Compound  Case  Theory  Remark  Result
CCHC(C)CH(C)O* dissociation into CCHC(C)CHO* and C* on Ru(10-11)  -  r²SCAN+rVV10//rev-vdW-DF2  not checked against measurements  reaction energy (each species adsorbed separately) -1.20 eV
reaction Mo(C6H6)(CO)3* → Mo(cyclo[CCHCHCHCHCH])(CO)3* + H* on Mo(110)  -  RPBE//rev-vdW-DF2  this method puts whole depositions too far uphill  reaction energy (each species adsorbed separately) -0.02 eV
Si(100)-(2×1), with one H on each dimer atom  etch step (*Si)2(*SiH)SiCl + HCl(g) → (*Si)2SiCl2 + *SiH2 (HCl breaking the Si-Si dimer bond), 1.18 nm² cell  rev-vdW-DF2//r²SCAN+rVV10  not checked against measurements  reaction energy (from the separated reactants to the product) -0.69 eV
amorphous SiO2 with 4.1 OH per nm²  reaction MoF6 → MoF5* + F* at a full inhibitor layer of trimethoxy(propyl)silane (bound by Si(nPr)(OMe)3 + H* → SiC5H13O2* + CH4O; 2.8 per nm²), less one molecule per cell,, 1.45 nm² cell  r²SCAN+rVV10  not checked against measurements; a product has no bond to the surface, and might desorb; one patch of a glass that a learned potential made; the slab has a lower form  reaction energy (from the separated reactants to the adsorbed products) -1.24 eV